Simulation summary

| Formula | Symmetry | System | Method | Remark | Result |
|---|---|---|---|---|---|
| fluorinated monoclinic HfO<sub>2</sub>(001), with 7.6 bridging F per nm², after adsorbing 3.8 HF per nm² | - | lateral cell area of 1.05 nm² | r²SCAN+rVV10 | the starting surface has a lower form | average Bader charge, before surface modification, on surface O atoms that receive 1 added H -1.22 e; mean Bader charge of surface O bonded to 1 added H, after modification -1.29 e; d<sub>bb</sub>(O–Hf), mean over intact back bonds, before modification, surface O bonded to 1 added H 1.942 Å; mean bond distance from surface O carrying 1 added H to its back-bonded Hf neighbors, intact bonds, after modification 2.080 Å |
| elementary step hfac* + NH<sub>3</sub>* → H(hfac)* + NH<sub>2</sub>* over Cu(111) | - | Hhfac: hexafluoroacetylacetone (enol), hfac: hexafluoroacetylacetonate | harmonic transition-state theory on rev-vdW-DF2 | this method missed its lab check on barriers | log10(k<sub>rev</sub>/s⁻¹) at 300 °C, per site at unit coverages 11.9 |
| W(OH)⁺ formation from gas-phase WCl(OH) (e⁻ + WCl(OH) → W(OH)⁺ + Cl + 2e⁻) | - | - | r²SCAN-D4//ωB97X-D3(BJ) | not checked against measurements; a ground state's spin is unsure | thermochemical threshold at 0 K 11.89 eV |
| OH-terminated amorphous SiO<sub>2</sub> (4.1 OH nm⁻²) | - | reaction [C2H3O2]* + HfCp2Me2 → Me* + [C2H3O2]Hf(C5H5)2Me (HfCp2Me2 = bis(cyclopentadienyl)dimethylhafnium) at a full inhibitor layer of acetic acid (bound by AcOH + OH* → C2H3O2* + H2O; 3.4 per nm²), supercell area 1.45 nm², p<sub>gas</sub> = 10 Pa | transition-state theory on ωB97M-V//r²SCAN+rVV10 | not checked against measurements; a higher saddle may lie on the way; an unconfirmed saddle; one patch of a glass that a learned potential made; the slab has a lower form; with estimated vibrations | Arrhenius activation energy at 250 °C, relative to the adsorbed state 1.20 eV; base-10 logarithm of the unimolecular rate constant from the adsorbed state in s⁻¹ at 250 °C 0.4; log10(k<sub>rev</sub>/s⁻¹) at 250 °C -6.5; log10 of the reaction probability per impingement at T = 250 °C -9.8 |
| the gas-phase dissociative ionization e⁻ + SiCl3 → SiCl2 + Cl⁺ + 2 e⁻ | - | - | B2GP-PLYP-D3(BJ)//ωB97X-D3(BJ) | not checked against measurements | thermochemical threshold at 0 K 15.72 eV |
| tetragonal SrTiO3 | I4/mcm | W on Ti's site, charge +2 | r²SCAN | such values missed their lab check, which had only other elements | initial-state E<sub>B</sub>(defective) − E<sub>B</sub>(pristine) for Sr 3d, averaged over 6 atoms 3.4 Å from the defect center 0.03 eV; initial-state E<sub>B</sub>(defective) − E<sub>B</sub>(pristine) for Sr 3d, averaged over 2 atoms 3.5 Å from the defect center 0.03 eV; initial-state Ti 2p core-level binding energy shift relative to the pristine crystal for an atom 4.0 Å from the defect center 0.03 eV; initial-state Ti 2p core-level binding energy shift relative to the pristine crystal for an atom 5.5 Å from the defect center 0.04 eV |
| electron-induced dipolar dissociation of gaseous WF<sub>2</sub>(NH<sub>2</sub>) into WF<sub>2</sub>⁺ and NH<sub>2</sub>⁻ | - | - | CCSD(T)//ωB97X-D3(BJ) | not checked against measurements; a ground state's spin is unsure | thermochemical threshold at 0 K 11.61 eV |
| perovskite SrTiO3 with 1 Zr for Ti in 4 formula units | - | (111) film at +2% biaxial strain, space group P1, pseudocubic axes a ≤ b ≤ c, single domain at 0 K and fixed strain | LDA | the same calculation in r2SCAN+rVV10 missed its lab check; for one orientation of the dopants; seems to include a switch that may be irreversible; the cell is polar, so this may be a frozen ferroelectric's response; r2SCAN+rVV10 missed a lab check of how strain shifts anatase's soft mode; omits the quantum motion that keeps real SrTiO3 non-polar | out-of-plane induced polarization at 1 MV/cm (softer sense) 17.28 μC cm⁻²; stored energy density at an out-of-plane field of 1 MV/cm in the softer direction 6.92 J/cm³ |
| amorphous Ga-Zn oxide (Ga:Zn = 1:5) | - | Zn atom (neighbours O at 1.93, 1.98 and 2.00 Å; H at 1.68 Å; nearest metal Ga at 2.95 Å; 1.68 Å from the defect) at an O vacancy holding one H (charge 0; as H on metal; the missing O was bonded to 1 Ga and 3 Zn; nearest metals Ga at 1.6 Å, Zn at 2.0 Å, Zn at 2.1 Å, Zn at 2.8 Å and Ga at 3.2 Å) | HSE06 on r²SCAN geometries | not checked against measurements; a learned potential made the glass; the isotropic part lacks core polarization; this form is never the stable one in HSE06 | contact hyperfine coupling to the Zn-67 nucleus 82.7 MHz; smallest-magnitude ⁶⁷Zn A-tensor principal component 76.5 MHz; principal ⁶⁷Zn hyperfine coupling constant of intermediate magnitude 77.3 MHz; largest-magnitude principal value of the ⁶⁷Zn hyperfine tensor 94.2 MHz |
| HF adsorbed on bare θ-TaN(0001), ending in Ta | - | coverage 1.12 per nm², reacted: split into F (on Ta) and H (on Ta), 1 F-H bond opened | rev-vdW-DF2 | the same calculation in r2SCAN+rVV10 missed its lab check; the surface is metastable, as it has a lower form | adsorption energy with surface reaction, referenced to the gas-phase molecule (exothermic negative) -3.42 eV |
| H<sub>2</sub>O<sub>2</sub> adsorbed on the Mo(110)(2×1)-O surface with O in threefold hollows at 1/2 ML | - | associative (non-dissociative) adsorption at 0.89 nm⁻² | RPBE | not checked against measurements; at best metastable, as a reacted form is lower in r2SCAN+rVV10 | adsorbate binding energy E<sub>b</sub> (more negative = stronger binding) -0.20 eV |
| beta-Si<sub>3</sub>N<sub>4</sub> | - | Zn-on-Si substitution, charge -1, spin 1/2, about Cs symmetry, nucleus: N with 3 Si at 1.72 to 1.74 Å, 2.77 Å from the atom with the most spin, mean of 2 alike | r²SCAN on HSE06 geometries | - | ¹⁴N NQCC -2.23 MHz; Voronoi spin population of the atom 0.019 electrons |
| bare amorphous Al<sub>2</sub>O<sub>3</sub> substrate | - | - | r²SCAN on r²SCAN+rVV10 geometries | one small patch, and a learned potential made the glass | ε<sub>∞</sub>,zz at the centre of a thin slab (z along the slab normal) 2.8 |
| a-GaZnO (Ga:Zn = 5:1) | - | O atom (bonded to 1 Ga and 3 Zn at 1.85 to 2.08 Å), pristine, quenched model 1 | LAK on r²SCAN geometries | such values missed their lab check; a learned potential made the glass | oxygen-17 quadrupolar coupling C_Q 2.70 MHz |
| a-InZnO (In:Zn = 1:5) | - | Zn atom (neighbours O at 1.91, 1.96, 2.02 and 2.18 Å; H at 1.74 Å; nearest metal Zn at 2.65 Å; 1.74 Å from the defect) at interstitial H (charge 0; as H on metal; nearest metals Zn at 1.7 Å, Zn at 2.2 Å, Zn at 2.6 Å, In at 2.6 Å and Zn at 2.6 Å) | r²SCAN | a learned potential made the glass; the isotropic part lacks core polarization; this form is never the stable one in HSE06 | contact hyperfine coupling to the Zn-67 nucleus 1.7 MHz; smallest-magnitude ⁶⁷Zn A-tensor principal component -4.5 MHz; principal ⁶⁷Zn hyperfine coupling constant of intermediate magnitude -9.1 MHz; largest-magnitude principal value of the ⁶⁷Zn hyperfine tensor 18.6 MHz |
| the gas-phase reaction RuCpH(CO)2 → RuCp(CO)2 + H | - | - | a collision-limit estimate on ωB97M-V//PBE0-D3(BJ) | not checked against measurements | log10 of the upper limit to the high-pressure-limit rate constant (s⁻¹) at 200 °C -17.7; log10 of the upper limit to the high-pressure-limit rate constant (s⁻¹) at 300 °C -11.7; log10 of the upper limit to the high-pressure-limit rate constant (s⁻¹) at 400 °C -7.5 |